| Formula | Symmetry | Case | Functional | Result |
|---|---|---|---|---|
| Ti$_{3}$Ta$_{2}$NbRu$_{6}$ | I4mm, No. 107 | - | r2SCAN meta-GGA | lattice parameter a 4.399 Å; length of lattice vector c 18.71 Å |
| Ti6MnP2 | P31m | W substituting for Ti (12-fold site), 1 in 18 | r2SCAN meta-GGA | lattice parameter a 6.820 Å; length of lattice vector c 3.287 Å; avg. dopant–NN distance (12 neighbors) 2.779 Å; change in average atomic volume -0.156 % |